Simulation summary

Ta3Nb3Pt2 in R32 (1 + 1 superlattice) was studied in TASK, where its N(E) within ~0.4 eV of E_F equals 0.904 states/eV per atom. Within GGA-PBEsol, Ir3Rh3Sn2 in R-3m (2 + 2 superlattice) is found to have a N(E) within ~0.4 eV of E_F of 1.033 states/eV per atom. Fe2InS2 in I4/mmm was studied in DFT-LDA, where its N(E) within ~0.4 eV of E_F equals 0.430 states/eV per atom. Within MS0, ScNiAl2 in Cmcm is found to have a N(E) within ~0.4 eV of E_F of 0.416 states/eV per atom. Within GGA-PBEsol, AgCu6In in P-6m2 (remark: doubtful: the k-mesh, or the interpolation on it, may be too coarse) is found to have a N(E) within ~0.4 eV of E_F of 0.258 states/eV per atom. Within r²SCAN+SOC, Mo2RuPtSi2 in Pmc21 (1 + 1 superlattice) is found to have a N(E) within ~0.4 eV of E_F of 0.702 states/eV per atom. Within r2SCAN meta-GGA, CuCd5 in P4/mmm is found to have a N(E) within ~0.4 eV of E_F of 0.344 states/eV per atom. W2B3 in Cmcm was studied in r²SCAN+SOC, where its N(E) within ~0.4 eV of E_F equals 0.373 states/eV per atom.